First-principles data

At the r²SCAN-D4//ωB97X-D3(BJ) level, the bimolecular oxidative-addition reaction between NiCl2(g) and CH4(g) producing NiH(CH3)Cl2(g) (remark: the same calculation in ωB97M-V missed its lab check on activation energies) shows an activation enthalpy at 298 K (from separated reactants, triplet path) of 211.9 kJ/mol.
According to PBE0-D3(BJ)//ωB97X-D3(BJ), the gas-phase protolysis MoCp2Cl2 + HCOOH → Mo(HCOO)CpCl2 + CpH (remark: the same calculation in ωB97M-V missed its lab check on activation energies) has an activation enthalpy at 298 K (from separated reactants, singlet path) of 129.0 kJ/mol.
At the PBE0-D3(BJ)//ωB97X-D3(BJ) level, the protolytic elimination of HF from Pt(NH2)2F4 + NH3 to form Pt(NH2)3F3 in the gas phase (remark: the same calculation in ωB97M-V missed its lab check on activation energies; spin-contaminated; a species has a lower, rearranged form; part of the path wasn't followed, so the barrier may be higher) shows an activation enthalpy at 298 K (from separated reactants, singlet path) of 65.8 kJ/mol.
According to r²SCAN-D4//ωB97X-D3(BJ), the gas-phase protolysis MnCp2 + HI → MnCpI + CpH (remark: the same calculation in ωB97M-V missed its lab check on activation energies; a ground state's spin is unsure) has an activation enthalpy at 298 K (from separated reactants, sextet path) of 0.5 kJ/mol.
At the PBE0-D3(BJ)//ωB97X-D3(BJ) level, the gas-phase reaction MoCp2 + Si(NH2)(OSiH3)3 → MoH(NHSi(OSiH3)3)Cp2 (second reactant: a molecular model of an amino group on oxide; surface modeled: silicon oxynitride) (remark: not checked against measurements) shows an activation enthalpy at 298 K (from separated reactants, singlet path) of 28.2 kJ/mol.
At the PW6B95-D3(BJ)//ωB97X-D3(BJ) level, the gas-phase protolysis NbH3Cp2 + HCl → NbH2Cp2Cl + H2 (remark: the same calculation in ωB97M-V missed its lab check on activation energies) shows an activation enthalpy at 298 K (from separated reactants, singlet path) of 54.9 kJ/mol.
At the CCSD(T)//ωB97X-D3(BJ) level, the protolytic elimination of HF from GaHF2 + H2 to form GaH2F in the gas phase (remark: the same calculation in ωB97M-V missed its lab check on activation energies; its basis overbinds saddles with such heavy atoms, so the barrier is probably too low) shows an activation enthalpy at 298 K (from separated reactants, singlet path) of 108.2 kJ/mol.
At the PBE0-D3(BJ)//ωB97X-D3(BJ) (ωB97X-V for some structures) level, the vapor-phase ligand metathesis of MoF5 with SiH(CH3)3 giving MoHF4 and SiF(CH3)3 (remark: not checked against measurements) shows an activation enthalpy at 298 K (from separated reactants, doublet path) of 6.8 kJ/mol.
According to r²SCAN-D4//ωB97X-D3(BJ), the gas-phase protonolysis CpRh(C2H4)2 + CH3CH2OH → Rh(CH3CH2O)(C2H4)2 + CpH (remark: the same calculation in ωB97M-V missed its lab check on activation energies; the saddle lies below the separated products) has an activation enthalpy at 298 K (from separated reactants, singlet path) of 100.7 kJ/mol.
According to ωB97M-V//ωB97X-D3(BJ), the reaction of WBr5 with SiH2Cl2 to form W(SiHCl2)Br4 and HBr in the gas phase (remark: not checked against measurements; strong spin-orbit coupling is left out) has an activation enthalpy at 298 K (from separated reactants, doublet path) of 108.3 kJ/mol.
At the PBE0-D3(BJ)//ωB97X-D3(BJ) level, the vapor-phase ligand metathesis of BH(CH3)2 with SiH4 giving BH2CH3 and SiH3CH3 (remark: not checked against measurements) shows an activation enthalpy at 298 K (from separated reactants, singlet path) of 75.9 kJ/mol.
According to ωB97M-V//ωB97X-D3(BJ), the gas-phase protolysis YCp3 + HI → YCp2I + CpH (remark: this method missed its lab check on activation energies) has an activation enthalpy at 298 K (from separated reactants, singlet path) of 2.4 kJ/mol.
According to PBE0-D3(BJ)//ωB97X-D3(BJ), the vapor-phase ligand metathesis of IrH3F3 with AlH3 giving IrH4F2 and AlH2F (remark: not checked against measurements; the saddle lies below the separated products; a species has a lower, rearranged form; strong spin-orbit coupling is left out; a species is a high-lying quartet, not what would really form) has an activation enthalpy at 298 K (from separated reactants, quartet path) of -254.8 kJ/mol.
According to ωB97M-V//ωB97X-D3(BJ), the gas-phase abstraction SiH(N(CH3)2)3 + CH3 → SiH(N(CH2)(CH3))(N(CH3)2)2 + CH4 (remark: this method missed its lab check on activation energies) has an activation enthalpy at 298 K (from separated reactants, doublet path) of 32.8 kJ/mol.
At the PW6B95-D3(BJ)//ωB97X-D3(BJ) level, the protolytic elimination of HF from W(NH2)3F3 + NH3 to form W(NH2)4F2 in the gas phase (remark: the same calculation in ωB97M-V missed its lab check on activation energies; the saddle lies below the separated products) shows an activation enthalpy at 298 K (from separated reactants, singlet path) of 83.4 kJ/mol.
According to PW6B95-D3(BJ)//ωB97X-D3(BJ) (ωB97X-V for some structures), the formation of W(N(CH3)2)Br4 and SiH3Br from WBr5 and SiH3N(CH3)2 by gas-phase ligand exchange (remark: not checked against measurements; strong spin-orbit coupling is left out) has an activation enthalpy at 298 K (from separated reactants, doublet path) of -2.5 kJ/mol.
According to PBE0-D3(BJ)//ωB97X-D3(BJ), the reaction of BBr3 with SiHCl3 to form BBr2SiCl3 and HBr in the gas phase (remark: not checked against measurements) has an activation enthalpy at 298 K (from separated reactants, singlet path) of 131.7 kJ/mol.
At the CCSD(T)//PBE0-D3(BJ) level, the gas-phase reaction NiHCl → Ni + HCl (remark: not checked against measurements; the saddle lies below the separated products; a large T1 diagnostic; the program warned about an electronic state) shows an activation enthalpy at 298 K (one step) of 166.0 kJ/mol.
According to ωB97M-V//ωB97X-D3(BJ), the reaction of NbBr5 with Si2Cl6 to form Nb(SiCl3)Br4 and SiBrCl3 in the gas phase (remark: not checked against measurements) has an activation enthalpy at 298 K (from separated reactants, singlet path) of 171.9 kJ/mol.
According to r²SCAN-D4//ωB97X-D3(BJ), the gas-phase protolysis Ni(CH2CHCH2)Cp + PH3 → Ni(PH2)Cp + CH3CHCH2 (remark: the same calculation in ωB97M-V missed its lab check on activation energies; the saddle lies below the separated products) has an activation enthalpy at 298 K (from separated reactants, singlet path) of 43.6 kJ/mol.
According to ωB97M-V//ωB97X-D3(BJ), the gas-phase protolysis Rh(CH2CHCH2)(CO)2 + CH3CH2OH → Rh(CH3CH2O)(CO)2 + CH3CHCH2 (remark: this method missed its lab check on activation energies; the saddle lies below the separated products) has an activation enthalpy at 298 K (from separated reactants, singlet path) of 58.6 kJ/mol.
At the r²SCAN-D4//ωB97X-D3(BJ) level, the gas-phase abstraction Ti(N(CH3)2)2Cl2 + H → Ti(N(CH3)2)2Cl + HCl (remark: the same calculation in ωB97M-V missed its lab check on activation energies; the saddle lies below the separated products; a lower saddle may exist) shows an activation enthalpy at 298 K (from separated reactants, doublet path) of 24.3 kJ/mol.
At the PBE0-D3(BJ)//ωB97X-D3(BJ) level, the gas-phase ligand exchange Rh(hfac)(CO)2 + SiH2Cl2 → RhCl(CO)2 + SiH2ClOC(CF3)(CHC(CF3)(O)) (hfac: hexafluoroacetylacetonate) (remark: not checked against measurements; the saddle lies below the separated products; a lower saddle may exist) shows an activation enthalpy at 298 K (from separated reactants, singlet path) of 90.7 kJ/mol.
According to PBE0-D3(BJ)//ωB97X-D3(BJ), the gas-phase protolysis Ni(CH2CHCH2)Cp + PH3 → Ni(CH2CHCH2)(PH2) + CpH (remark: the same calculation in ωB97M-V missed its lab check on activation energies; the saddle lies below the separated products) has an activation enthalpy at 298 K (from separated reactants, singlet path) of 67.9 kJ/mol.
At the CCSD(T)//ωB97X-D3(BJ) level, the vapor-phase ligand metathesis of TaH2F3 with SiH4 giving TaH3F2 and SiH3F (remark: not checked against measurements; its basis overbinds saddles with such heavy atoms, so the barrier is probably too low) shows an activation enthalpy at 298 K (from separated reactants, singlet path) of 54.1 kJ/mol.
According to r²SCAN-D4//ωB97X-D3(BJ), VOCl3 + CH3 → VOCl2 + CH3Cl (abstraction, gas phase) (remark: the same calculation in ωB97M-V missed its lab check on activation energies; the saddle lies below the separated products) has an activation enthalpy at 298 K (from separated reactants, doublet path) of 0.1 kJ/mol.
At the ωB97M-V//ωB97X-D3(BJ) level, the vapor-phase ligand metathesis of BBr3 with SiCl4 giving BBr2Cl and SiBrCl3 (remark: not checked against measurements) shows an activation enthalpy at 298 K (from separated reactants, singlet path) of 130.6 kJ/mol.
According to ωB97M-V//ωB97X-D3(BJ), Al(N(CH3)2)3 + O → Al(CH3NCH2)(N(CH3)2)2 + OH in the gas phase (remark: this method missed its lab check on activation energies; the saddle lies below the separated products) has an activation enthalpy at 298 K (from separated reactants, triplet path) of -163.6 kJ/mol.
At the CCSD(T)//ωB97X-D3(BJ) level, the protolytic elimination of CH4 from B(CH3)3 + HI to form BI(CH3)2 in the gas phase (remark: the same calculation in ωB97M-V missed its lab check on activation energies; its basis overbinds saddles with such heavy atoms, so the barrier is probably too low) shows an activation enthalpy at 298 K (from separated reactants, singlet path) of 64.4 kJ/mol.
According to PW6B95-D3(BJ)//ωB97X-D3(BJ), the gas-phase protolysis RuCp2 + CH3CH2OH → Ru(CH3CH2O)Cp + CpH (remark: the same calculation in ωB97M-V missed its lab check on activation energies; the saddle lies below the separated products) has an activation enthalpy at 298 K (from separated reactants, singlet path) of 205.8 kJ/mol.
At the PW6B95-D3(BJ)//ωB97X-D3(BJ) level, the protolytic elimination of HCl from WOClI3 + HI to form WOI4 in the gas phase (remark: the same calculation in ωB97M-V missed its lab check on activation energies) shows an activation enthalpy at 298 K (from separated reactants, singlet path) of 30.1 kJ/mol.
At the r²SCAN-D4//ωB97X-D3(BJ) level, the gas-phase reaction CoCp2 + SiCl(OSiH3)3 → CoCpCl + Si(OSiH3)3(cyclo[CHCHCHCHCH]) (second reactant: a molecular model of a chloride; surface modeled: silica) (remark: not checked against measurements; part of the path wasn't followed, so the barrier may be higher) shows an activation enthalpy at 298 K (from separated reactants, doublet path) of 137.4 kJ/mol.